When the (110) surface of Mn2As (space group F-43m) (9.7 Å film) is calculated with DFT (PBEsol) (remark: doubtful), the surface energy is 1.89 J/m². When a (100)-oriented surface of Mg5In2Ga (space group I4/mmm) (4.5 Å film) is calculated with DFT (PBEsol), the surface energy is 0.69 J/m². We ran DFT (PBEsol) on a (100)-oriented surface of NbRuNiAl (space group I-4m2) (4.0 Å film) and found that its surface energy is 2.40 J/m². We ran r²SCAN+SOC on a (100)-oriented surface of ZrAu2Al2 (space group P4/nmm) (6.1 Å film) (remark: doubtful: it includes the strain energy of another functional's geometry) and found that its surface energy is 1.50 J/m². When the (010) surface of ZrTiN (space group Pmmn) (10.3 Å film) is calculated with DFT (PBEsol), the surface energy is 1.87 J/m². We ran optB88-vdW on a (010)-oriented surface of ordered SnSe0.25Te0.75 (space group P2/c) (8.8 Å film) (remark: doubtful: it includes the strain energy of another functional's geometry) and found that its surface energy is 0.39 J/m². When a (100)-oriented surface of Rh2Pt (space group I4/mmm) (6.8 Å film) is calculated with hybrid DFT (HSE06) (remark: doubtful: it includes the strain energy of another functional's geometry), the surface energy is 2.35 J/m². We ran HSE03 on the (110) surface of BaSrIn (space group F-43m) (5.8 Å film) (remark: doubtful: it includes the strain energy of another functional's geometry) and found that its surface energy is 0.39 J/m². When a (110)-oriented surface of IrInO4 (space group I41md) (4.6 Å film) is calculated with optB88-vdW (remark: doubtful: it includes the strain energy of another functional's geometry), the surface energy is 1.29 J/m². When a (10-10)-oriented surface of Mg3IrGa3Ge2 (space group P-62m) (11.8 Å film) is calculated with MACE-MPA-0 (machine-learned potential), the surface energy is 0.69 J/m². We ran r²SCAN+D3(BJ) on a (100)-oriented surface of YZrAs (space group I4/mmm) (8.1 Å film) and found that its surface energy is 1.71 J/m². We ran PET-OMAD-S (machine-learned potential) on a (010)-oriented surface of Ge2Bi2Se5 (space group Cm) (8.6 Å film) and found that its surface energy is 0.26 J/m². We ran SevenNet-l3i5 (machine-learned potential) on a (100)-oriented surface of MgBeZn2O4 (space group I-42m) (6.6 Å film) and found that its surface energy is 2.50 J/m². When a (11-20)-oriented surface of FePt3Ni3 (space group R3m) (6.6 Å film) is calculated with EAM (force field), the surface energy is 2.38 J/m². When the (100) surface of ZrS2 (space group P21/m) (4.8 Å film) is calculated with HISS (remark: doubtful: it includes the strain energy of another functional's geometry), the surface energy is 0.17 J/m². When the (101) surface of BaCaPt (space group P4/nmm) (12.2 Å film) is calculated with hybrid DFT (HSE06) (remark: doubtful: it includes the strain energy of another functional's geometry), the surface energy is 0.56 J/m². We ran hybrid DFT (HSE06) on a (11-20)-oriented surface of Au2SbTe (space group R-3m) (6.1 Å film) (remark: doubtful: it includes the strain energy of another functional's geometry) and found that its surface energy is 0.38 J/m². We ran hybrid DFT (HSE06) on a (010)-oriented surface of La5AuSn2 (space group Pbam) (12.8 Å film) (remark: doubtful: it includes the strain energy of another functional's geometry) and found that its surface energy is 0.90 J/m². When a (11-20)-oriented surface of nickel carbide (space group P6322) (6.8 Å film) is calculated with HISS (remark: doubtful: it includes the strain energy of another functional's geometry), the surface energy is 2.35 J/m². We ran DFT (LDA) on a (11-20)-oriented surface of LaCuS2 (space group P3m1) (6.1 Å film) (remark: doubtful: it includes the strain energy of another functional's geometry) and found that its surface energy is 0.69 J/m². We ran DFT (r2SCAN) on a (11-20)-oriented surface of GaAl3AsSb3 (space group P3m1) (4.3 Å film) and found that its surface energy is 0.47 J/m². We ran HISS on a (10-10)-oriented surface of Ba2IrNiZn6 (space group R-3m) (7.6 Å film) (remark: doubtful: it includes the strain energy of another functional's geometry) and found that its surface energy is 0.96 J/m². When a (110)-oriented surface of TiRhAs (space group F-43m) (6.2 Å film) is calculated with DFT (r2SCAN), the surface energy is 1.86 J/m². We ran SOGGA on a (110)-oriented surface of trinickel boride (space group I-4) (11.8 Å film) (remark: doubtful: it includes the strain energy of another functional's geometry) and found that its surface energy is 2.51 J/m². We ran mBEEF on a (11-20)-oriented surface of ordered Mg0.5Cd0.5Te (space group R3m) (6.9 Å film) (remark: doubtful: it includes the strain energy of another functional's geometry) and found that its surface energy is 0.32 J/m². We ran DFT (PBEsol) on the (001) surface of NbSn (space group Cmcm) (17.7 Å film) and found that its surface energy is 2.03 J/m². We ran r²SCAN+SOC on a (010)-oriented surface of RhPtGe2 (space group Pmn21) (5.5 Å film) (remark: doubtful: it includes the strain energy of another functional's geometry) and found that its surface energy is 1.91 J/m². We ran DFT (PBEsol) on the (100) surface of Co5Pt2 (space group C2/m) (8.0 Å film) and found that its surface energy is 2.84 J/m². When the (010) surface of IrN2 (space group P21/c) (4.9 Å film) is calculated with TPSS (remark: doubtful: it includes the strain energy of another functional's geometry), the surface energy is 0.77 J/m². When a (010)-oriented surface of Pd2AsTe (space group P21/c) (9.7 Å film) is calculated with DFT (r2SCAN), the surface energy is 0.72 J/m². When the (010) surface of LaYIrGa (space group Amm2) (10.4 Å film) is calculated with optB86b-vdW (remark: doubtful: it includes the strain energy of another functional's geometry), the surface energy is 1.18 J/m². We ran r²SCAN+SOC on the (100) surface of PtTe5 (space group P2/m) (20.4 Å film) (remark: doubtful: it includes the strain energy of another functional's geometry) and found that its surface energy is 0.23 J/m².